| Compound | Symmetry | System | Theory | Result |
|---|---|---|---|---|
| La2Au3Zn | Fmmm | - | r2SCAN | absorption of a small sphere in water (400 to 700 nm) 35 μm²/μm³; absorption of a small sphere in water (700 to 1350 nm) 4.0 μm²/μm³ |
| Ti2Ir5Ge | Pbam | 193Ir Mössbauer spectrum | r2SCAN | mean isomer shift against Ir metal 0.24 mm/s |